PBE run on In4N3Sb in Pmm2 finished: ρ_calc = 6.600 g/cm^3, average distance from each atom to its closest neighbor = 2.284 Å, unit cell dimension a = 3.569 Å, lattice constant b = 8.065 Å, unit cell dimension c = 5.447 Å, mean bond length at the N site for 4-fold coordination = 2.222 Å
PBE+D3 run on Bi2SSe2 in R-3m, sheet, 1 layer finished: ionization potential = 6.2 eV
r2SCAN+D4 run on LuAl3 intermetallic in P63/mmc, (10-10)-oriented surface, 10.5 Å thick finished: near-Fermi-level density of states (DOS, window half-width ≈ 0.2 eV) = 0.376 states/eV per atom
PBEsol run on InBAs2 in R3m, (11-20)-oriented surface, 3.8 Å thick finished: CBM depth below vacuum = 4.2 eV